Calculated properties

crystal	symmetry	case	functional	remark	result
rhombohedral ordered Hf₀.₅Ti₀.₅N	R3̄m, rhombohedral	Mn interstitial defect (Mnᵢ)	DFT-r2SCAN	with the framework broken	Mn binding energy (one added atom) -5.62 eV
pseudowollastonite-type strontium metasilicate	-	Mn interstitial defect (Mnᵢ)	DFT-r2SCAN	-	Mn binding energy (one added atom) -4.24 eV; ΔV_rel(Mn_i) 11.6 Å3; change in the cell's net magnetic moment due to a single manganese interstitial 5 Bohr magnetons
In8As7P	F-43m	interstitial Mn	r2SCAN+rVV10	-	Mn binding energy (one added atom) -2.13 eV; ΔV_rel(Mn_i) 25.7 Å3; change in the cell's net magnetic moment due to a single manganese interstitial 4.59 Bohr magnetons